Calculated properties

According to GGA-PBEsol, neutral Va_W (site 2 of 2) in trigonal C5Mo2NbW2 [P3m1] (supercell size: 40 atoms, reference: pure elements) has a formation energy of 6.28 eV.
At the revTPSS level, neutral Ge_i in monoclinic ordered Ge0.5Si2.5N4 [Pm] (supercell size: 28 atoms, reference: pure elements) (remark: doubtful: it includes the strain energy of another functional's geometry) shows a formation energy of 5.23 eV.
At the PET-OMAD-S (machine-learned potential) level, neutral Ge_Ti (8-fold site) in hexagonal Ge3Ti5 [P63/mcm] (32-atom host supercell, Ti-rich regime) shows a formation energy of 3.93 eV.
According to GGA-PBE, neutral As_In (next to 4 N) in hexagonal AsIn3N2 [P63mc] (supercell size: 36 atoms, reference: pure elements) has a formation energy of 2.06 eV.
According to PET-MAD-S 1.6 (machine-learned potential), a neutral Sb vacancy (5-fold site) in ThSb2 [Cmme] (under +1.5% of biaxial strain in the (110) plane, 24-atom cell, Sb-rich) has a formation energy of 2.50 eV.
At the r²SCAN level, a neutral Si vacancy in α-ZrSi [Pnma] (32-atom cell, Zr-rich) shows a formation energy of 0.96 eV.
At the GGA-PBEsol level, a neutral Si vacancy in HfSiO4 [Cmmm] (24-atom cell, from the pure elements) shows a formation energy of 12.56 eV.
According to SCAN, a neutral Ta interstitial in α-Ta2C [P-3m1] (27-atom cell, C-rich) (remark: doubtful: it includes the strain energy of another functional's geometry) has a formation energy of 10.04 eV.
According to GGA-PBE, a neutral H interstitial in hexagonal diamond Si [P63/mmc] (36-atom cell, from the pure elements) (remark: doubtful: it includes the strain energy of another functional's geometry) has a formation energy of 1.62 eV.
At the r²SCAN level, neutral Va_In in L12 InLa3 [Pm-3m] (32-atom host supercell, In-rich regime) (remark: doubtful) shows a formation energy of 3.27 eV.
According to GGA-PBEsol, neutral Ti_Hf in orthorhombic HfNTi [Cmmm] (supercell size: 24 atoms, reference: pure elements) has a formation energy of 0.10 eV.
According to GGA-PBE, neutral Va_Na (site 1 of 2) in rhombohedral BiNa2NbO6 [R3] (supercell size: 30 atoms, reference: pure elements) (remark: doubtful: it includes the strain energy of another functional's geometry) has a formation energy of 4.70 eV.
At the r²SCAN level, neutral Va_Ni in Ni3Sn-type Ni3Zr (24-atom host supercell, Ni-rich regime) shows a formation energy of 1.62 eV.
According to DFT-LDA, a neutral Ga-on-Al antisite (site 2 of 2) in GaAl2Sb3 [P3m1] (24-atom cell, from the pure elements) (remark: doubtful: it includes the strain energy of another functional's geometry) has a formation energy of 0.07 eV.
At the PET-MAD-S 1.6 (machine-learned potential) level, neutral Va_Cd (site 3 of 5) in trigonal Cd5HgS6 [P3m1] (supercell size: 36 atoms, reference: pure elements) shows a formation energy of 4.10 eV.
According to MACE-MPA-0 (machine-learned potential), neutral O_i in monoclinic ordered Sn0.2Si0.8 [Cm] (30-atom host supercell, Si-rich regime) has a formation energy of -2.84 eV.